DFT results

Task: estimate the rVV10 result for AuAg₂Pd₅ (Cmmm, no. 65).
Answer: density of states within about 0.4 eV of the Fermi level 0.912 states/eV per atom

Q: What does hybrid DFT (HSE06) give for TiWCu (P4/nmm)?
A: The theoretical band gap is 0.0 eV.

Task: estimate the hybrid DFT (HSE06) result for VCoS₃(100) surface (P2₁/m, no. 11) (11.6 Å thick).
Answer: work function 6.2 eV

Q: What does r2SCAN+SOC give for the (110) surface of Hf2Zn2Ga (Cmmm) (8.0 Å film)?
A: The density of states within about 0.2 eV of the Fermi level is 0.798 states/eV per atom.

Q: What does r2SCAN+D3(BJ)-ATM give for an Arᵢ⁰ center in In₃ZnAsSe₄ (P1, no. 1) (36-atom supercell, referenced to the pure elements) (remark: doubtful: it includes the strain energy of another functional's geometry)?
A: The defect formation energy is 2.2 eV.

Task: estimate the optB88-vdW result for a H_O center (site 4 of 8) in SiO₂ (silicon(IV) oxide) (C2/m, no. 12) (1-in-24 replacement).
Answer: net spin moment of the cell 1 μB and largest spin moment on one atom 0.311 μB

Q: What does hybrid DFT (HSE06) give for an In_Ti center in ε-dititanium nitride (P4₂/mnm, no. 136) (1-in-16 replacement)?
A: The density of states within about 0.4 eV of the Fermi level is 0.370 states/eV per atom.

Task: estimate the DFT-PBEsol result for a neutral Sc vacancy in ScRh4Ga3 (R-3m) (32-atom cell, from the pure elements).
Answer: defect formation energy 2.9 eV

Q: What does r2SCAN+SOC give for a v_Pd⁰ center in BiPdTi₆ (Pm3̄, no. 200) (32-atom supercell, referenced to the pure elements) (remark: doubtful: it includes the strain energy of another functional's geometry)?
A: The defect formation energy is 4.7 eV.

Q: What does MS-PBEl give for Cu2Sn3 (P63/mmc) (remark: doubtful: it includes the strain energy of another functional's geometry)?
A: The energy of formation is 0.0 eV per atom.

Q: What does DFT-PBEsol give for Al₈Rh₂Ti (Immm, no. 71)?
A: The density of states within about 0.4 eV of the Fermi level is 0.362 states/eV per atom.

Task: estimate the hybrid DFT (HSE06) result for Au₂NiLa₂ (C2/m, no. 12).
Answer: theoretical band gap 0.0 eV